With r2SCAN+rVV10//rev-vdW-DF2, we obtain for HCO on the Al/Co-terminated (110) surface of CoAl (remark: the same calculation in rev-vdW-DF2 missed its lab check; the slab's lower magnetic state isn't used) a formation energy relative to CH₄(g), H₂O(g) and H₂(g) of 0.87 eV.

Calculations on one Al interstitial in FSG (SiOF) with 7% F (net charge +3, mean of per-cell minimum-energy sites) with r2SCAN meta-GGA (remark: this method missed its lab check; the glass is a bond-switching model) yield a nearest-neighbor distance of Al of 1.73 angstrom.

Calculations on an isolated pair of neutral Ag and Sn atoms (lowest electronic state found, relative to the separate atoms) with scalar-relativistic PBE0 (remark: not checked against measurements) yield an interaction potential at an internuclear distance of 2.4 Å of -1.428 eV.

Calculations on substitutional Os on the Al site (OsAl) in sapphire (aluminium oxide) (μ_tot(q = -4) = 1 μB, μ_tot(q = -5) = 2 μB, q = -4 in a metastable atomic configuration) with HSE06 hybrid DFT (remark: one charge is never the lowest (negative U); the same atoms are lower as another defect; an unsure charge correction) yield a generalised configuration coordinate offset ΔQ between the -4 and -5 charge states of 4.21 amu^½ Å and a largest atomic displacement between the -4 and -5 charge states of 0.26 angstrom.

Calculations on an O vacancy holding one H in amorphous In-Ga oxide (In:Ga = 1:5) (Ga–H–In bridge in charge state 0, Ga–H 1.51 Å, H–In 2.17 Å, min. H···O separation 2.13 Å) with r2SCAN meta-GGA (remark: a learned potential made the glass) yield a QTAIM charge of H of -0.36 e.

Calculations on an isolated pair of neutral Ne and P atoms (lowest electronic state found, relative to the separate atoms) with scalar-relativistic ωB97M-V (remark: not checked against measurements) yield an interaction potential at an internuclear distance of 0.8 Å of 86.91 eV, an interaction potential at an internuclear distance of 0.9 Å of 51.83 eV, an interaction potential at an internuclear distance of 1 Å of 31.92 eV, an interaction potential at an internuclear distance of 1.1 Å of 20.35 eV, an interaction potential at an internuclear distance of 1.2 Å of 13.45 eV and an interaction potential at an internuclear distance of 1.3 Å of 9.229 eV.

Calculations on substitutional Co on the Ga site (CoGa) in gallium mononitride with r2SCAN with HSE06 band edges (remark: less sure for a partly filled d or f shell; the host's gap may be too narrow; this method missed its lab check) yield a (+2/+1) defect level above the top of the valence band of 0.38 eV, a (+2/+1) defect level below the bottom of the conduction band of 2.83 eV, a (+1/0) defect level above the top of the valence band of 0.71 eV, a (+1/0) defect level below the bottom of the conduction band of 2.50 eV, a (0/-1) defect level above the top of the valence band of 1.80 eV and a (0/-1) defect level below the bottom of the conduction band of 1.42 eV.

Calculations on AsH₃ adsorbed on the clean Pt(111) surface (undissociated, 0.94 molecules/nm²) with r2SCAN+rVV10 (remark: this method missed its lab check; at best metastable, as a reacted form is lower in r2SCAN+rVV10) yield an E_ads (negative for stable adsorption) of -1.59 eV.

Calculations on the reaction dmap* → CH3N(CH3)CHCH(CH3)O* + H* on Ni/Si-terminated NiSi(111) (dmap: 1-dimethylamino-2-propoxide) with RPBE//rev-vdW-DF2 (remark: not checked against measurements) yield a ΔE of reaction with adsorbates at infinite separation of -0.10 eV.

With RPBE ΔSCF on r2SCAN+rVV10 geometries, we obtain for an O atom (in Cl3MoO; bonded to Mo, and to Ir of the surface) of reacted MoOCl4 (split into Cl3MoO (on Ir) and Cl (on Ir)) on bare Ir(111) (coverage 0.98 per nm²) (remark: its lab check passed, but had no case like this; other products may be lower) an O 1s BE (vs. E_F, one-point calibration to experiment) of 530.20 eV.

Calculations on a missing Ga atom (VGa) in indium gallium zinc oxide (P2/m, monoclinic) (ordered cation arrangement, net magnetization 1 μB (q = -2), 0 μB (q = -3)) with r2SCAN meta-GGA (remark: one charge is never the lowest (negative U); the same atoms are lower as another defect; less sure for a partly filled level) yield a generalised configuration coordinate offset ΔQ between the -2 and -3 charge states of 1.19 amu^½ Å and a largest atomic displacement between the -2 and -3 charge states of 0.07 angstrom.

Calculations on a complex of substitutional F on the O site and the H interstitial (F_O–Hᵢ) in alpha-quartz silicon(IV) oxide (P3₂21, trigonal) (charge +1, spin 1/2, about C1 symmetry, nucleus: O with 2 Si at 1.59 to 1.64 Å, 2.34 Å from the atom with the most spin) with PBEsol on HSE06 geometries (remark: this charge is never the stable one) yield an a_iso(¹⁷O) of -8.80 MHz, an anisotropic ¹⁷O hyperfine coupling constant b (A∥ = a + 2b) of -10.7 MHz, a C_Q(¹⁷O) of -4.94 MHz and a site spin magnetisation (Voronoi-cell integration) of 0.059 electrons.